Task: estimate the r2SCAN+rVV10 result for the etch step (*Si)Si(OH)3 + H2O(g) → *SiH + Si(OH)4(g) (H2O breaking the last Si-Si back bond) on Si(111) with a full layer of H, one on each top Si atom (1.15 nm² surface cell) (remark: this method missed its lab check on barriers; the reference surface relaxed to a lower form).
Answer: intrinsic activation energy (relative to the adsorbed reactant) 1.34 eV, ETS relative to the separated reactants 0.84 eV and transition-state energy relative to the adsorbed products 1.96 eV

Task: estimate the HSE06-D3(BJ)//r2SCAN+rVV10 with a CCSD(T) cluster correction result for the reaction O-MoCl4* + N2H4 → O-MoCl3(NHNH2)* + HCl (co-reactant's ligand exchange; following O-H* + MoCl5 → O-MoCl4* + HCl; the grafted Mo is bonded to one O of the surface) on low-cristobalite SiO₂(101) with 4.9 single silanol groups per square nanometre (1.63 nm² surface cell) (remark: r2SCAN+rVV10 missed its lab check on barriers; a lower path may exist).
Answer: activation barrier from the adsorbed state 1.50 eV and TS energy vs. separated reactants -0.23 eV